DFT results

- Np₃MgK₄O₁₂ in Im3̄m, 237Np Mössbauer spectrum: r²SCAN neptunium isomer shift referenced to NpAl₂ -62 mm/s
- NpBiLi₂Te₄ in P2/m, 237Np Mössbauer spectrum: r²SCAN+rVV10 neptunium isomer shift referenced to NpAl₂ 22 mm/s
- PuNpK₂Br₈ in P1̄, 237Np Mössbauer spectrum: r²SCAN neptunium isomer shift referenced to NpAl₂ 30 mm/s
- Cs2Er2NpS6 in C2/m, 237Np Mössbauer spectrum: r²SCAN+rVV10 neptunium isomer shift referenced to NpAl₂ -4 mm/s
- Np₂NiBaS₄ in Cmcm, 237Np Mössbauer spectrum: r²SCAN neptunium isomer shift referenced to NpAl₂ 24 mm/s
- NpAgKS₃ in Cmcm, 237Np Mössbauer spectrum: r²SCAN neptunium isomer shift referenced to NpAl₂ 2 mm/s
- NpRaO₃ in Imma, 237Np Mössbauer spectrum: r²SCAN neptunium isomer shift referenced to NpAl₂ -10 mm/s
- Np₂URb₃Se₆ in C2/m, 237Np Mössbauer spectrum: r²SCAN+rVV10 neptunium isomer shift referenced to NpAl₂ 25 mm/s
- Np₂AgRb₃O₉ in P3̄m1, 237Np Mössbauer spectrum: r²SCAN neptunium isomer shift referenced to NpAl₂ -74 mm/s
- NpLa₂TlO₈ in P2/m, 237Np Mössbauer spectrum: r²SCAN neptunium isomer shift referenced to NpAl₂ -73 mm/s, eQV_zz(Np) 121.89 mm/s, zz component of the Np electric-field-gradient tensor in its principal axis system 62.3 ×10²¹ V/m², asymmetry parameter of the electric field gradient at Np 0.02
- NpBiNa₂Se₄ in P2/m, 237Np Mössbauer spectrum: r²SCAN+rVV10 neptunium isomer shift referenced to NpAl₂ 23 mm/s
- NpMnRbBr₆ in P3̄1c, 237Np Mössbauer spectrum: r²SCAN neptunium isomer shift referenced to NpAl₂ 28 mm/s
- NpCdLi₂F₈ in I4̄, 237Np Mössbauer spectrum: r²SCAN neptunium isomer shift referenced to NpAl₂ -6 mm/s
- NpF3 in P63/mmc, 237Np Mössbauer spectrum: r²SCAN neptunium isomer shift referenced to NpAl₂ 39 mm/s
- Np₂CeCa₃N₆ in C2/m, 237Np Mössbauer spectrum: r²SCAN neptunium isomer shift referenced to NpAl₂ -12 mm/s
- TlGaNpBr6 in P42nm, 237Np Mössbauer spectrum: r²SCAN neptunium isomer shift referenced to NpAl₂ 0.00 mm/s
- Rb2AuNpO6 in I4/mmm, 237Np Mössbauer spectrum: r²SCAN neptunium isomer shift referenced to NpAl₂ -75 mm/s, eQV_zz(Np) 165.98 mm/s, zz component of the Np electric-field-gradient tensor in its principal axis system 84.8 ×10²¹ V/m², asymmetry parameter of the electric field gradient at Np 0.00
- NpCeSr₂As₄ in P2/m, 237Np Mössbauer spectrum: r²SCAN+rVV10 neptunium isomer shift referenced to NpAl₂ 1 mm/s
- NpTl₂O₂F₄ in C2/m, 237Np Mössbauer spectrum: r²SCAN neptunium isomer shift referenced to NpAl₂ -53 mm/s
- NpLi₂F₈ in I4/mmm, 237Np Mössbauer spectrum: r²SCAN neptunium isomer shift referenced to NpAl₂ -59 mm/s
- NpH₃CPO₅ in P1̄, 237Np Mössbauer spectrum: r²SCAN+rVV10 neptunium isomer shift referenced to NpAl₂ -45 mm/s
- NpU₃Rb₂O₁₂ in C2/m, 237Np Mössbauer spectrum: r²SCAN neptunium isomer shift referenced to NpAl₂ -34 mm/s
- ZrNp₂S₆ in C2/m, 237Np Mössbauer spectrum: r²SCAN+rVV10 neptunium isomer shift referenced to NpAl₂ -1 mm/s
- Ir₃TcNp₂P₄ in P4̄m2, 237Np Mössbauer spectrum: r²SCAN neptunium isomer shift referenced to NpAl₂ 21 mm/s
- Rb2PaNpTe4 in P2/m, 237Np Mössbauer spectrum: r²SCAN+rVV10 neptunium isomer shift referenced to NpAl₂ 25 mm/s
- NpB₁₂ in Fm3̄m, 237Np Mössbauer spectrum: r²SCAN neptunium isomer shift referenced to NpAl₂ 4 mm/s
- NpU₂K₂S₆ in C2/m, 237Np Mössbauer spectrum: r²SCAN+rVV10 neptunium isomer shift referenced to NpAl₂ 19 mm/s
- NpPa₃K₄N₈ in R3̄m, 237Np Mössbauer spectrum: r²SCAN neptunium isomer shift referenced to NpAl₂ -26 mm/s